First-principles data

formula & system & theory & result \\
\hline
Ru(tmm)(CO)3 adsorbed on Al-terminated RuAl(100) precovered with 1.9 tmm per nm² & 1.61 nm² cell, tmm: trimethylenemethane & rev-vdW-DF2 & shortest C–Al bond length between adsorbate and surface 2.04 Å; shortest O–Al bond length between adsorbate and surface 2.05 Å; max. Ru-C bond length (adsorbate) 2.29 Å; length of the longest C-C bond within the adsorbed species 1.50 Å; max. C-O bond length (adsorbate) 1.20 Å \\
CH$_3$CCH$_2$ on Al-terminated θ-CuAl$_2$(001) & - & rev-vdW-DF2 & shortest C–Al bond length between adsorbate and surface 2.01 Å; max. C-H bond length (adsorbate) 1.11 Å; length of the longest C-C bond within the adsorbed species 1.54 Å \\